Simulation summary

* solid phase of Er(iPr-guan)3, molecular crystal, space group P-1, 2 formula units per primitive cell: rev-vdW-DF2 (remark: this method missed its lab check on differences between like compounds; this functional's sublimation energies depend on the pseudopotentials) heat of sublimation at 298 K 147.4 kJ/mol
* sublimation 1/2 Al2(NMe2)4(Me)2(s) → AlC5H15N2(g), molecular crystal, space group P21/c, 4 formula units per primitive cell, hypothetical packing copied from the Ga analogue, an ordered model of a disordered crystal: r²SCAN+rVV10//rev-vdW-DF2 (remark: the same calculation in rev-vdW-DF2 missed its lab check on differences between like compounds) heat of sublimation at 298 K 162.5 kJ/mol